First-principles data

Q: What does r2SCAN on PBEsol geometries give for Zn_Nb at the 1/2⟨111⟩ edge dislocation in niobium in Im-3m (Burgers vector b = 1/2⟨111⟩, ξ = ⟨112⟩, glide on (110), linear defect density of 1 per 8.0 Å) (remark: this method missed its lab check in other metals)?
A: The binding energy to the dislocation (positive = attractive) is 0.44 eV.

Task: estimate the DFT-r2SCAN result for Sb on Ge's site at the 30° Shockley partial in Ge in Fd-3m (Burgers vector 1/6⟨112⟩, line along ⟨110⟩, glide plane (111), core structure: glide set, with its core atoms paired along the line, one defect per 16.1 Å of line) (remark: this method missed its lab check in Si).
Answer: binding energy to the dislocation (positive = attractive) at a Fermi level 0.09 eV above the VBM 0.19 eV and binding energy to the dislocation (positive = attractive) at a Fermi level 0.23 eV above the VBM 0.19 eV

Task: estimate the DFT-PBEsol result for substitutional S on the Cu site at the 1/2⟨110⟩ 60° dislocation in copper in Fm-3m (Burgers vector b = 1/2⟨110⟩, ξ = ⟨110⟩, glide on (111), linear defect density of 1 per 7.6 Å) (remark: the same calculation in r2SCAN missed its lab check).
Answer: binding energy to the dislocation (positive = attractive) 0.25 eV

Task: estimate the dielectric-dependent r2SCAN hybrid on r2SCAN geometries result for Fe on Ga's site at the Ga core of the 90° Shockley partial in GaAs in F-43m (Burgers vector 1/6⟨112⟩, line along ⟨110⟩, glide plane (111), core structure: glide set, with the double-period reconstruction, one defect per 16.0 Å of line) (remark: the same calculation in r2SCAN missed its lab check in Si; includes the potential of a charged line, which depends on the cell).
Answer: binding energy to the dislocation in charge state -1 (positive = attractive) 0.11 eV

Task: estimate the DFT-r2SCAN result for tin on the silicon sublattice at the Si core of a basal 90° Shockley partial in silicon carbide in P6_3mc (4H polytype, Burgers vector 1/3⟨1-100⟩, line along ⟨11-20⟩, glide plane (0001), core structure: glide set, with the double-period reconstruction, one defect per 12.3 Å of line) (remark: this method missed its lab check in Si).
Answer: binding energy to the dislocation (positive = attractive) at a Fermi level 0.48 eV above the VBM 0.95 eV and binding energy to the dislocation (positive = attractive) at a Fermi level 2.4 eV above the VBM 0.95 eV

Q: What does RPBE on PBEsol geometries give for Pd_Mo at the 1/2⟨111⟩ edge dislocation in molybdenum in Im-3m (Burgers vector b = 1/2⟨111⟩, ξ = ⟨112⟩, glide on (110), linear defect density of 1 per 7.7 Å) (remark: the same calculation in r2SCAN missed its lab check in other metals)?
A: The binding energy to the dislocation (positive = attractive) is 0.91 eV.

Task: estimate the r2SCAN on PBEsol geometries result for Cu on Al's site at the 1/2⟨110⟩ 60° dislocation in Al in Fm-3m (Burgers vector 1/2⟨110⟩, line along ⟨110⟩, glide plane (111), one defect per 8.5 Å of line) (remark: this method missed its lab check).
Answer: binding energy to the dislocation (positive = attractive) 0.21 eV

Task: estimate the HSE06 on r2SCAN geometries result for substitutional In on the Ga site at a mixed-type threading dislocation with b = a + c in gallium nitride in P6_3mc (b = 1/3⟨11-23⟩, line direction [0001], slip plane (1-100), lowest-energy core found, one defect every 10.4 Å along the line) (remark: the same calculation in r2SCAN missed its lab check in Si; may not be converged with the cell's size; the clean core glided as it trapped holes).
Answer: binding energy to the dislocation (positive = attractive) at a Fermi level 1 eV above the VBM 1.10 eV and binding energy to the dislocation (positive = attractive) at a Fermi level 2.79 eV above the VBM 1.10 eV

Task: estimate the RPBE on PBEsol geometries result for substitutional Ti on the Rh site at the 1/2⟨110⟩ 60° dislocation in rhodium in Fm-3m (Burgers vector b = 1/2⟨110⟩, ξ = ⟨110⟩, glide on (111), linear defect density of 1 per 8.0 Å) (remark: the same calculation in r2SCAN missed its lab check in other metals).
Answer: binding energy to the dislocation (positive = attractive) 0.25 eV

Q: What does HSE06 on r2SCAN geometries give for interstitial Ta at the Frank partial of interstitial type in Si in Fd-3m (Burgers vector 1/3⟨111⟩, line along ⟨110⟩, fault plane (111), core structure: 5/7 ring, with every atom fourfold, one defect per 15.4 Å of line) (remark: the same calculation in r2SCAN missed its lab check)?
A: The binding energy to the dislocation in charge state 0 (positive = attractive) is 1.57 eV and the binding energy to the dislocation in charge state +1 (positive = attractive) is 1.47 eV.

Q: What does dielectric-dependent r2SCAN hybrid on r2SCAN geometries give for Be_In substitutional defect at a 30° Shockley partial with P core in indium phosphide in F-43m (Burgers vector 1/6⟨112⟩, line along ⟨110⟩, glide plane (111), core structure: glide set, with its core atoms paired along the line, one defect per 16.7 Å of line) (remark: the same calculation in r2SCAN missed its lab check in Si; includes the potential of a charged line, which depends on the cell)?
A: The binding energy to the dislocation in charge state -1 (positive = attractive) is 0.29 eV.

Task: estimate the r2SCAN on PBEsol geometries result for an interstitial hydrogen atom at a ⟨100⟩-type edge dislocation in tungsten in Im-3m (⟨100⟩(011) slip system, dislocation line along ⟨011⟩, one defect every 8.9 Å along the dislocation) (remark: this method missed its lab check).
Answer: binding energy to the dislocation (positive = attractive) 1.33 eV

Task: estimate the DFT-PBEsol result for Ru_Ta at the 1/2⟨111⟩ edge dislocation in tantalum in Im-3m (Burgers vector b = 1/2⟨111⟩, ξ = ⟨112⟩, glide on (110), linear defect density of 1 per 8.0 Å) (remark: the same calculation in r2SCAN missed its lab check).
Answer: binding energy to the dislocation (positive = attractive) 0.22 eV

Q: What does DFT-r2SCAN give for substitutional Mg on the Al site at a mixed-type threading dislocation with b = a + c in aluminum nitride in P6_3mc (b = 1/3⟨11-23⟩, line direction [0001], slip plane (1-100), lowest-energy core found, one defect every 10.0 Å along the line) (remark: this method missed its lab check in Si; may not be converged with the cell's size)?
A: The binding energy to the dislocation in charge state -1 (positive = attractive) is 1.25 eV and the binding energy to the dislocation in charge state 0 (positive = attractive) is 2.28 eV.

Task: estimate the DFT-PBEsol result for S_Ir at the 1/2⟨110⟩ edge dislocation in iridium in Fm-3m (Burgers vector b = 1/2⟨110⟩, ξ = ⟨112⟩, glide on (111), linear defect density of 1 per 9.4 Å) (remark: the same calculation in r2SCAN missed its lab check in other metals).
Answer: binding energy to the dislocation (positive = attractive) 2.98 eV

Q: What does RPBE on PBEsol geometries give for Ti-site Ag at an ⟨a⟩ edge dislocation of the prismatic slip system in titanium in P6_3/mmc (Burgers vector b = 1/3⟨11-20⟩, dislocation line ∥ [0001], glide plane (1-100), defect spacing along the line 9.2 Å) (remark: the same calculation in r2SCAN missed its lab check in other metals)?
A: The binding energy to the dislocation (positive = attractive) is 0.32 eV.